Computed values

crystal & symmetry & system & theory & remark & result \\
\hline
hexagonal ZrCo$_6$Ge$_6$ & P6/mmm, no. 191 & relaxed using the r2SCAN functional & r2SCAN + spin-orbit coupling & - & product of bulk resistivity and electron mean free path for current along a, with constant mean free path 31.8 ×10⁻¹⁶ Ω m²; ρλ along the c axis at constant λ 7.60 ×10⁻¹⁶ Ω m²; ρλ product (constant mean free path, from the direction-averaged conductivity) 15.4 ×10⁻¹⁶ Ω m² \\
low-density a-InGaZnO$_4$ (ρ = 5.53 g/cm³) & - & Ga atom (bonded to 4 O; 3.88 Å from the defect) at an O vacancy (charge 0; the missing O was bonded to 1 In and 2 Ga; nearest metals Ga at 1.5 Å, In at 1.7 Å, Ga at 2.5 Å, Zn at 3.3 Å and In at 3.4 Å) & LAK on r2SCAN geometries & such values missed their lab check; a learned potential made the glass & ⁷¹Ga quadrupolar coupling constant C_Q 18.4 MHz \\
Si(001)-(2×1) surface terminated with hydrogen except at the reaction site & - & band of the symmetric Ge-H stretch of GeH3 bonded to Ge (2 modes per cell) at the reacting site after the step Ge2H6(g) → GeH3* + GeH3* (at neighbouring atoms of two dimers in one row (bare Ge and bare Ge)), 2.4 nm² supercell & r2SCAN+rVV10 & the product may have lower forms & average length of the stretching bonds 1.530 Å; bond-projected interatomic force constant in Cartesian coordinates 15.7 eV/Å² \\
MoOF$_4$* + SiH$_3$* → MoOF$_3$* + SiH$_3$F* on Mo(110) & - & - & rev-vdW-DF2 & - & transition-state Mo–F bond length for the bond being broken 2.36 Å; r(F···Si) of the newly forming bond in the transition structure 2.00 Å; magnitude of the imaginary vibrational wavenumber at the saddle point, slab kept rigid 194 cm⁻¹; net Bader charge of the adsorbate at the transition state -2.36 e; ZPVE correction to the forward barrier height -0.01 eV \\
amorphous SiO$_2$ film surface with an areal OH density of 4.1/nm² & - & reaction O-H* + SiMe2(NMe2)2 → O-SiMe2(NMe2)* + HNMe2 (SiMe2(NMe2)2 = bis(dimethylamino)dimethylsilane), 1.45 nm² surface unit cell & r2SCAN+rVV10 & this method missed its lab check on barriers; one patch of a glass that a learned potential made; the slab has a lower form & reaction barrier from the adsorbed state 0.50 eV; TS energy relative to separated reactants -0.80 eV \\
the aqueous cleavage of the Zr-O bond of ZrF3-OZr(OH)3 (a cluster model of ZrO2) by OH⁻ & - & 3 further explicit waters, etchant at 1 mol/L, hydrolysis & PBE0-D3(BJ)/SMD//B3LYP-D4 & this method missed its lab check; includes the metal's uptake of water; the metal may hold too few waters; forms with a further bridge, which can be much lower, were left out & Gibbs free energy of association of the separated reactants into the reactant complex at 25 °C -115.1 kJ mol⁻¹; Gibbs free energy of activation for Zr–O bond cleavage at 25 °C relative to the separated reactants -59.8 kJ mol⁻¹; ΔG of the product complex vs. separated reactants (25 °C) -98.3 kJ mol⁻¹ \\
non-crystalline In–Ga–Zn oxide with [In]:[Ga]:[Zn] = 3:1:2 & - & In atom (bonded to 6 O; 2.57 Å from the defect) at an O vacancy (charge 0; the missing O was bonded to 3 In; nearest metals In at 1.3 Å, In at 1.9 Å, In at 2.6 Å, In at 3.6 Å and Zn at 3.8 Å) & LAK on r2SCAN geometries & such values missed their lab check, which had only other elements; a learned potential made the glass & C_Q (e²qQ/h) of ¹¹⁵In -279 MHz \\
monoclinic HfO2 & P21/c & interstitial Fe & r2SCAN with HSE06 band edges & a lower state may be missing; the carriers may be the host's own; a charge may not be stable & highest stable charge q 4 e \\
V_O with added N near the a-SiO$_2$/a-InGaZnO$_4$ interface (model 2) & - & 1.7 Å from interface 1 on the amorphous SiO$_2$ side & DFT (r2SCAN) & one site in one model; includes a wider rearrangement of the stack; not checked against measurements & E$_{bind}$ of N (isolated-atom reference, positive = stable against loss of the atom), same charge +2 with and without the atom 3.49 eV; dissociation energy for release of a free N atom, E$_F$ = E$_{VBM}$ of a-InGaZnO$_4$ 3.49 eV; binding energy E$_b$ referenced to an isolated N atom, positive for a bound state, for the Fermi level at the middle of the amorphous InGaZnO$_4$ band gap 4.41 eV \\
gaseous GeCl3(hfac) & - & hfac: hexafluoroacetylacetonato & PBE0-D3(BJ) & - & molecular dipole moment 0.76 D; energy of the highest-lying occupied molecular orbital -8.78 eV; calculated HOMO-LUMO energy gap 5.53 eV; E$_{ZPE}$ 188.1 kJ mol⁻¹; entropy at 298 K and standard pressure 591 J/(mol K); ω of the strongest IR band (harmonic) 1292 cm⁻¹ \\
amorphous ternary oxide containing indium and gallium in a mole ratio of 1 to 5 & - & O atom (bonded to 3 Ga at 1.87 to 1.98 Å), pristine structure from quench run 2 & LAK on r2SCAN geometries & such values missed their lab check; a learned potential made the glass & electric quadrupole coupling constant C_Q of the O-17 nucleus 4.37 MHz \\
SiH$_2$ adsorbed on TiN(111) terminated by a NH monolayer that continues the N sublattice & - & associative (non-dissociative) adsorption at 1.08 nm⁻² & r2SCAN+rVV10 & not checked against measurements; an idealized termination & adsorption energy, defined as E(adsorbate/surface) − E(surface) − E(free adsorbate) -3.15 eV \\
an O vacancy in a stack of amorphous Al2O3 between Ru(0001) electrodes & - & 7.5 Å from the electrode's outer plane at interface 2, in the amorphous Al2O3, at a site bonded to 3 Al, 10.5×10¹³ per cm² & LAK & one site in one model; the charge is unsure & charge state at the electrode Fermi level 2 e \\
organosilicate glass (SiCOH) with one methyl group to three Si (modelled as Si30C10O55H30) & - & reaction Si-O + H2 → Si-H + H-O of one molecule with one Si-O bond, at one 1.63 Å bond picked for a low product, with the attacked Si bonded to 3 O and 1 C, and the leaving O to 2 Si at an angle of 145° to the bond & rev-vdW-DF2 on r2SCAN+rVV10 geometries & barely checked against measurements; the glass is a bond-switching model; probably about 0.2 eV too low, to judge by coupled cluster on molecules & transition-state energy relative to the gas-phase molecule and pristine glass 2.47 eV; E$_{act}$ with respect to the molecule's most favorable state next to the bond 2.54 eV \\
(2×2)-O/Ru(0001) (0.25 ML, hcp hollow) & - & surface Ru atom (bonded to O and 9 Ru, and to I of the adsorbate; 1.1 Å below the adsorbate-free surface's top heavy atom; one of 3 alike) beside intact adsorbed HfI4, coverage 0.99 × 10¹⁴ cm⁻² & r2SCAN on r2SCAN+rVV10 geometries & partly dissociated, with a bond stretched by over 18%; a bond of the surface opens & ground-state partial charge on Ru from Bader analysis 0.24 e; Bader atomic charge q(Ru) in the core-hole final state, hole charge counted -0.07 e; spread of the Ru 3d5/2 initial-state shifts across like atoms (highest minus lowest) 0.09 eV \\